First-principles data

| Crystal | Symmetry | Theory | Spectral width of the indefinite-permittivity range [eV] | Average interband ε₂ between 800 and 2500 nm |
|---|---|---|---|---|
| YSc4Cu5 | P4/mmm | r²SCAN | 0.00 | 27 |
| NiTeSe | P3m1 | r²SCAN+rVV10 | 0.00 | 41 |
| LaNiIn | P-62m | r²SCAN | 0.00 | 31 |
| Ba2Sr4Bi3O2 | I4/mmm | r²SCAN+rVV10 | 0.00 | 4.7 |